{"compound": "tetragonal Ba₂Pt₄InAs₃", "space_group": "P4̄m2", "method": "r2SCAN", "states at the Fermi level per eV per atom of its element (Ba 5d)": 0.51, "states at the Fermi level per eV per atom of its element (Pt 5d)": 0.47, "states at the Fermi level per eV per atom of its element (In 5s)": 0.089, "states at the Fermi level per eV per atom of its element (In 5p)": 0.57, "states at the Fermi level per eV per atom of its element (As 4s)": 0.057, "states at the Fermi level per eV per atom of its element (As 4p)": 0.54}